Calculated properties

1. Zr2Nb2Pd (I4/mmm): PET-OMAD-S (machine-learned potential) volume 18.5 Å³ per atom
2. Ga2PtRh3 (P2/m): HISS volume 13.7 Å³ per atom
3. LiTeO3F (C2/m): r2SCAN+D4 volume 14.2 Å³ per atom
4. W2Co (I4/mcm): GGA-PBEsol volume 13.8 Å³ per atom
5. Nb4NiPd3Ta4 (I4mm): MACE-MPA-0 (machine-learned potential) volume 16.7 Å³ per atom
6. Cs2AgRhF6 (Fm-3m): rev-vdW-DF2 volume 17.6 Å³ per atom
7. FePb (P6/mmm): TM volume 19.4 Å³ per atom
8. HgGa2Se4 (P-42m): PET-OMAD-S+D3(BJ) (machine-learned potential) volume 24.3 Å³ per atom
9. tungsten diarsenide (WAs2) (C2/m), +3% [010] uniaxial strain: PET-OMat-S (machine-learned potential) volume 17.6 Å³ per atom
10. BrCaCl5MgTl2 (P1): GGA-PBEsol (remark: doubtful: the cells may differ in a second way, such as a distortion that only some of them made, so their differences needn't come from the stated change) volume 26.6 Å³ per atom
11. MgVI4 (R-3m), +1.2% uniaxial strain along [11-20]: rVV10 volume 33.7 Å³ per atom
12. Cu3Ta (P4/mmm): TM volume 13.3 Å³ per atom